DFT results

formula, space group, functional, high-frequency dielectric constant, ε_0 − ε_∞, refraction index, birefringence magnitude, reflectance in the transparent region below the gap, electronic polarizability volume [Å³ per formula unit]
MnBr2, P-3m1, r²SCAN+U+rVV10 and HSE06, 3.68, 3.56, 1.92, 0.154, 0.099, 9.07